First-principles data

When EtOH adsorbed on bare Mo(110) (coverage 0.89 per nm², intact) is calculated with vdW-DF2, the min. d(O–Mo), adsorbate O to surface Mo is 2.50 angstrom.